| Formula | Case | Functional | Remark | log10 of the equilibrium fractional coverage by the intact molecule at 400 °C, ignoring reactions |
|---|---|---|---|---|
| clean (100) surface of TiN | TiBr4 adsorbed on a full inhibitor layer of butanethiol (bound by BuSH → C4H9S* + ½ H2; 5.6 per nm²), at a gas pressure of 10 Pa, in a 1.78 nm² simulation cell | transition-state theory on rev-vdW-DF2//r2SCAN+rVV10 | not checked against measurements; the reference layer relaxed to a lower form; with estimated vibrations | -11.2 |